At the r2SCAN level, vanadium niobium selenide (VNbSe5) (P2/m, No. 10) (remark: doubtful: it includes the strain energy of another functional's geometry) shows an enthalpy of formation of -0.45 eV atom⁻¹.
According to LDA, Ba3TaNbO8 (R3m) (remark: doubtful: it includes the strain energy of another functional's geometry) has an enthalpy of formation of -3.22 eV atom⁻¹.
At the PBE level, Si2CSn (Cm) (remark: doubtful: it includes the strain energy of another functional's geometry) shows an enthalpy of formation of 0.46 eV atom⁻¹.
According to PBEsol, HfZrPbSiO8 (I-4m2, No. 119) has an enthalpy of formation of -2.59 eV atom⁻¹.
At the LDA level, a sheet of ScNbN2Br2 (Pmm2) (1 layer) (remark: doubtful: it includes the strain energy of another functional's geometry) shows an enthalpy of formation of -1.68 eV atom⁻¹.
At the LDA level, gallium aluminum oxide (GaAlO3) (Cm, No. 8) (remark: doubtful: it includes the strain energy of another functional's geometry) shows an enthalpy of formation of -2.73 eV atom⁻¹.
According to r2SCAN, Co3Fe2NiP4 (Pmm2) (remark: doubtful: it includes the strain energy of another functional's geometry) has an enthalpy of formation of -0.37 eV atom⁻¹.
At the r2SCAN level, a two-dimensional crystal of GeSb2Se4 (R3m, No. 160) (1-layer) (remark: doubtful: it includes the strain energy of another functional's geometry) shows an enthalpy of formation of -0.21 eV atom⁻¹.
At the PBE level, CoPtGeSi (P2_1, No. 4) shows an enthalpy of formation of -0.29 eV atom⁻¹.
According to PBE, tungsten zirconium silicide (W3Zr2Si4) (C2/m, No. 12) (remark: doubtful: it includes the strain energy of another functional's geometry) has an enthalpy of formation of -0.04 eV atom⁻¹.
At the PET-OMat-S (machine-learned potential) level, a two-dimensional crystal of SnGeSb4Te8 (Cm, No. 8) (1-layer) (remark: doubtful: it includes the strain energy of another functional's geometry) shows an enthalpy of formation of -0.12 eV atom⁻¹.
According to PBE+D3(BJ), a two-dimensional crystal of Bi2Sb4Se6Te3 (C2/m, No. 12) (1-layer) has an enthalpy of formation of -0.16 eV atom⁻¹.